Crystal	System	Theory	Remark	Quadrupole coupling C_Q of ⁶⁷Zn [MHz]
reduced-density amorphous InGaZnO4 (ρ = 4.75 g cm⁻³)	Zn atom (bonded to 4 O at 1.90 to 2.10 Å), pristine structure from quench run 6	LAK on r²SCAN geometries	such values missed their lab check; a learned potential made the glass	28.1